Computed values

compound, case, method, remark, ε(+2/+1) − E_VBM of bixbyite In2O3 [eV], ε(+1/0) − E_VBM of bixbyite In2O3 [eV]
O vacancy near the interface of amorphous Al2O3 on bixbyite In2O3(001), "4.7 Å into the bixbyite In2O3 from interface 1, at a site bonded to 4 In", r2SCAN, one site in one model; one charge is only metastable; the same calculation in HSE06 missed its lab check, 1.75, 1.93